Y3MoN5 (P63mc) was studied in DFT-r2SCAN, where its net spin moment equals 0.00 Bohr magnetons per atom.
Within DFT-r2SCAN, cubic Al₈Os₇Sc₆Si₈(110) (Fm3̄m, #225) is found to have a specific surface energy of 1.76 J/m².
Within r2SCAN+rVV10, monoclinic Bi₂Si₂Zn (P2₁/c, #14) is found to have a heat of formation of 0.09 eV per atom.
NiP2Se7 (C2) was studied in r2SCAN+rVV10, where its net spin moment equals 0.00 Bohr magnetons per atom.
Within r2SCAN+rVV10, triclinic C₃N₅Y (P1̄, #2) is found to have a mean atomic volume of 10.0 A^3/atom.
Within r2SCAN+rVV10, monoclinic ErHOSe (P2₁/m, #11) is found to have a D_calc of 6.85 g/cm^3 and an energy above the convex hull of competing phases of -14 meV atom⁻¹.
orthorhombic B₂Ga₃Nb (Amm2, #38) was studied in DFT-r2SCAN, where its heat of formation equals -0.33 eV per atom.
Within DFT-HSE06, rhombohedral AsCd₃I₃ (R3m, #160) is found to have a theoretical minimum vertical gap between the valence and conduction bands of 2.26 eV and a theoretical band gap in the presence of spin-orbit coupling of 2.03 eV.
Within DFT-r2SCAN, orthorhombic AuCa₂Co₄Cu₅Ge₄O₂₄ (P222, #16) is found to have a bulk elastic modulus of 220 GPa.
tetragonal CMn₃Mo (P4̄m2, #115) was studied in DFT-r2SCAN, where its D_calc equals 7.62 g/cm^3, its energy above the convex hull of competing phases equals 242 meV atom⁻¹, its atomization energy per atom equals 4.42 eV per atom and its density of states at the Fermi level equals 0.44 per eV per atom.
Cu3PdSbSe5 (P-1) was studied in r2SCAN+rVV10, where its mean atomic volume equals 20.9 A^3/atom.
Within r2SCAN+rVV10, monoclinic O₅SiSn₂Zn (P2₁, #4) is found to have a net spin moment of 0.00 Bohr magnetons per atom.
Within DFT-r2SCAN, cubic CMn₃Pd (Pm3̄m, #221) is found to have a bulk elastic modulus of 131 GPa.
Within DFT-r2SCAN, Cu2NbO3 (P4/nmm) is found to have a net spin moment of 0.00 Bohr magnetons per atom.
cubic Ga₅Li₃Mn₈ (Pm3̄m, #221) was studied in DFT-r2SCAN, where its D_calc equals 5.79 g/cm^3, its energy above the convex hull of competing phases equals 64 meV atom⁻¹, its atomization energy per atom equals 2.97 eV per atom and its density of states at the Fermi level equals 0.28 per eV per atom.
orthorhombic Fe₈GaGe₂ (Immm, #71) was studied in DFT-r2SCAN, where its net spin moment equals 1.83 Bohr magnetons per atom.
Within r2SCAN+U, orthorhombic CrF₄Zn (Cmmm, #65) is found to have a heat of formation of -2.61 eV per atom.
tetragonal Al₂NiRh(101) (P4/mmm, #123) (no spin) was studied in DFT-r2SCAN, where its specific surface energy equals 2.24 J/m².
Mn4O5(OH)3 (P1) was studied in r2SCAN+U, where its net spin moment equals 0.00 Bohr magnetons per atom.
The (101) surface of Tl2TiO5 (Pnma) was studied in DFT-r2SCAN, where its specific surface energy equals 0.79 J/m².
orthorhombic Al₃Cu₄In₃Te₁₁ (C222₁, #20) (no spin) was studied in r2SCAN+rVV10, where its heat of formation equals -0.39 eV per atom.
Within HSE06 with spin-orbit coupling, tetragonal AsBSi₂ (P4̄, #81) is found to have a difference between the direct and fundamental band gaps (HSE06+SOC) of 0.00 eV and a SOC-induced band gap narrowing (HSE06) of 0.05 eV.
rhombohedral Co₄Si₇ (R3̄m, #166) was studied in DFT-r2SCAN, where its mean atomic volume equals 12.1 A^3/atom.
MnBe3 (Pmmn) was studied in DFT-r2SCAN, where its heat of formation equals -0.11 eV per atom.
orthorhombic Fe₅LaP₃ (Cmcm, #63) was studied in DFT-r2SCAN, where its net spin moment equals 1.38 Bohr magnetons per atom.
tetragonal CaO₄Ti₂ (I4₁/a, #88) was studied in r2SCAN+U, where its net spin moment equals 0.00 Bohr magnetons per atom.
rhombohedral O₆Sr₃TcZn (R3̄c, #167) was studied in DFT-r2SCAN, where its theoretical E_gap equals 2.03 eV.
Within DFT-r2SCAN, tetragonal MnO₂Zn(102) (I4̄2d, #122) is found to have an IP of 4.68 eV.
cubic Ag₄O₃Se₂ (P2₁3, #198) was studied in DFT-HSE06, where its heat of formation equals -0.37 eV per atom.
Within DFT-r2SCAN, tetragonal AlNb₂Ti (P4₂/mmc, #131) is found to have a net spin moment of 0.00 Bohr magnetons per atom.
rhombohedral Co₄Pt₃Rh (R3̄m, #166) was studied in r2SCAN+DMFT at 600 K with a fixed double counting, where its smaller of the magnetic-ion shares of the valence and conduction band edge states in DMFT, taken as 0 when no gap exists or a wide band sets it equals 0.00 %.
Within r2SCAN+U, trigonal CrLiMnO₄ (P3₁21, #152) is found to have a shear elastic modulus of 79 GPa and an E-modulus of 201 GPa.